formula & space group & functional & adsorption energy of whole CO2 in r2SCAN [eV] \\
\hline
As4 Ge1 Hg2 Si1(110) surface & I$\bar{4}$ & r2SCAN & -0.18 \\
Co6 Ir1 Mg3 P6 Zn1(0001) surface & R$\bar{3}$m & r2SCAN & -0.87 \\